Within HSE06, the (110) facet of ordered CoGa$_{0.75}$Al$_{0.25}$ (space group P4/mmm) (8.0 Å thick film) (remark: doubtful: it includes the strain energy of another functional's geometry) is found to have a surface energy of 1.93 J/m2. Cu substituting for Pd (next to 4 Ag and 8 Pd) in AgPd$_4$ (space group C2/m) (substituted fraction x = 1/28) was studied in PBEsol (remark: doubtful: it relaxed to a cell whose proportions differ from the given one's by over 8%), where its substitution energy equals -0.15 eV. A sheet of Pd5BiSe2 (space group I4/mmm) (1 layer) was studied in HSE06+D3(BJ), where its computed band gap equals 0.00 eV. AsCTi$_2$ (space group R$\bar{3}$m) was studied in LDA (remark: doubtful: it includes the strain energy of another functional's geometry), where its formation energy equals -0.90 eV/atom. Within PBEsol, the (100) facet of Cu$_3$Ni$_4$Ti (space group I4/mmm) (5.5 Å thick film) is found to have a work function of 4.72 eV. The (100) facet of LiNa$_2$PSe$_4$ (space group I$\bar{4}$) (7.1 Å thick film) was studied in HISS, where its ionization energy equals 6.73 eV. Within LDA, the (100) facet of AlSiSrZn$_2$ (space group I4mm) (4.2 Å thick film) is found to have a density of states within about 0.2 eV of the Fermi level of 0.465 states/eV per atom. CoCuTi$_2$ (space group Fm$\bar{3}$m) was studied in PET-OMat-S (machine-learned potential), where its volume equals 13.7 Å³/atom. TaMo2CrN2 (space group P4mm) was studied in HSE06 (remark: doubtful), where its largest spin moment on one atom equals 2.460 μB. Rh substituting for Zr in ordered Zr$_{0.5}$Ti$_{0.5}$Se$_2$ (space group P2/m) (substituted fraction x = 1/4) was studied in vdW-DF3-opt1, where its substitution energy equals 3.07 eV. The (010) surface of Al5PAsSb3 (space group Imm2) (8.4 Å film) was studied in PBEsol, where its computed smallest direct gap equals 0.775 eV. CaGe$_2$Rh$_2$ (space group P4/nmm) was studied in PBEsol, where its lowest optical phonon at the zone centre (negative if imaginary) equals 58.79 cm⁻¹. The (110) facet of C$_2$CrTa (space group P4/mmm) (10.8 Å thick film) was studied in MACE-MPA-0 (machine-learned potential), where its surface energy equals 1.57 J/m2. Within PBEsol+DMFT, a neutral Co-site vacancy in CoMg$_4$ (space group I4/m) (periodic cell with 60 atoms) is found to have a largest lasting moment of a d shell in the paramagnet of 0.332 μB and a largest instantaneous moment of a d shell of 1.307 μB. Within r2SCAN+SOC, a neutral H interstitial in Ti2NbRuAl4 (space group Pmmm) (32-atom cell) is found to have a density of states within about 0.4 eV of the Fermi level of 0.587 states/eV per atom. Ge substituting for N (4-fold site) in Mg$_3$BN$_3$ (magnesium boronitride) (space group P6$_3$/mmc) (substituted fraction x = 1/18) was studied in HSE06, where its computed widest gap near the Fermi level equals 0.682 eV, its net spin moment of the cell equals 1 μB and its largest spin moment on one atom equals 0.314 μB. A neutral In-on-Pd antisite defect in Heusler ErInPd$_2$ (periodic cell with 32 atoms) was studied in PBEsol (remark: doubtful), where its net spin moment of the cell equals 21.11 μB. A neutral Pd-site vacancy (site 3 of 5) in CrGaPd$_{14}$ (space group P4/mmm) (32-atom simulation cell, with respect to the elemental phases) was studied in r2SCAN, where its formation energy equals 1.47 eV. Within rev-vdW-DF2, the (001) facet of Ag$_2$In (space group Pnma) (13.2 Å thick film) is found to have a density of states within about 0.2 eV of the Fermi level of 0.375 states/eV per atom. Within PET-OMat-S (machine-learned potential), Y8As3Te4S (space group R-3m) is found to have a shear modulus (Hill average) of 37.18 GPa, a Young's modulus (Hill average) of 94.09 GPa, an elastic constant C11 of 113.3 GPa, an elastic constant C12 of 35.60 GPa, an elastic constant C13 of 50.04 GPa and an elastic constant C33 of 103.7 GPa. Within HSEsol, Br substituting for Se in NbS$_8$Se$_2$Sn$_4$ (space group P$\bar{3}$m1) (substituted fraction x = 1/6) is found to have a density of states within about 0.4 eV of the Fermi level of 0.203 states/eV per atom. Ru$_4$V$_3$Zn (space group R$\bar{3}$m) was studied in r2SCAN, where its volume equals 13.3 Å³/atom. Within B3LYP, Rh substituting for Zr in scheelite zirconium orthogermanate (substituted fraction x = 1/8) is found to have a computed gap between filled and empty levels of 1.968 eV, a net spin moment of the cell of 1 μB and a largest spin moment on one atom of 0.638 μB. Within PBEsol+D3, the (100) facet of ordered Cd$_{0.4}$Hg$_{0.6}$Te (space group Imm2) (6.9 Å thick film) (remark: doubtful: it includes the strain energy of another functional's geometry) is found to have a surface energy of 0.43 J/m2. Within r2SCAN, the (101) facet of AuBaMg (space group P4/nmm) (11.9 Å thick film) is found to have a density of states within about 0.2 eV of the Fermi level of 0.764 states/eV per atom. Within r2SCAN, a neutral Sc-on-Au antisite defect in Au$_4$ScZn$_3$ (space group P4/mmm) (32-atom simulation cell, with respect to the elemental phases) is found to have a formation energy of -0.16 eV. Within PBEsol, Al substituting for Mo (next to 4 Se and 2 Te) in a sheet of Mo$_2$Se$_5$TeV (substituted fraction x = 1/6) is found to have a computed widest gap near the Fermi level of 0.516 eV and a computed gap between filled and empty levels of 0.045 eV. Within r2SCAN, the (001) surface of Ca5Se4Te (space group I4/m) (9.0 Å film) is found to have a surface energy of 0.41 J/m2. YScO$_3$ (yttrium orthoscandate) (space group Pmn2$_1$) was studied in LDA (remark: doubtful: it includes the strain energy of another functional's geometry), where its formation energy equals -3.81 eV/atom. Within LDA, Bi$_3$SbY$_4$ (space group P2/c) is found to have a density of states within about 0.4 eV of the Fermi level of 0.164 states/eV per atom. Within HISS, Al$_6$P$_5$Sb (space group C2) is found to have a computed smallest direct gap of 2.122 eV. The (11$\bar{2}$0) facet of MgSrZn$_2$ (space group R$\bar{3}$m) (4.6 Å thick film) was studied in PBEsol, where its surface energy equals 0.73 J/m2.